Computed values

Within ωB97M-V//ωB97X-D3(BJ), the gas-phase ion-pair formation e⁻ + MoO2Cl2(SMe2) → MoO2Cl(SMe2)⁺ + Cl⁻ + e⁻ (remark: not checked against measurements) is found to have a thermodynamic energy threshold E_thr at 0 K of 7.03 eV.
Within ωB97M-V//ωB97X-D3(BJ), the exchange reaction ZnCl₂(g) + Al(C₂H₅)₃(g) → Zn(C₂H₅)Cl(g) + Al(C₂H₅)₂Cl(g) (remark: not checked against measurements) is found to have a molar reaction enthalpy ΔrH at T = 298 K of -49.4 kJ/mol, a Gibbs free energy change for the reaction at 100 °C and 1 bar of -57.1 kJ/mol, a Gibbs free energy change for the reaction at 200 °C and 1 bar of -59.5 kJ/mol, a Gibbs free energy change for the reaction at 300 °C and 1 bar of -61.9 kJ/mol and a Gibbs free energy change for the reaction at 400 °C and 1 bar of -64.4 kJ/mol.
Within HSE06 hybrid DFT, interstitial H in amorphous InGaZnO4 of low density (5.53 g/cm³) (remark: a learned potential made the glass; not checked against measurements; the RPA puts such levels lower in energy; some of its traps are shallow in r2SCAN, and may ionise in a larger cell) is found to have a standard deviation over samples of the +1/-1 transition level, between each charge's most stable site of 0.13 eV.
The Cu-C pair (Cuᵢ–C(Si)) in α-quartz SiO₂ (charge 0, spin 1/2, about C2 symmetry, nucleus: Si with 4 O at 1.59 to 1.67 Å, 3.76 Å from the atom with the most spin, mean of 2 alike) was studied in HSE06 hybrid DFT (remark: the isotropic part lacks core polarization), where its A_iso(²⁹Si) equals 0.83 MHz and its ²⁹Si dipolar hyperfine coupling T (A∥ = a_iso + 2T) equals -0.29 MHz.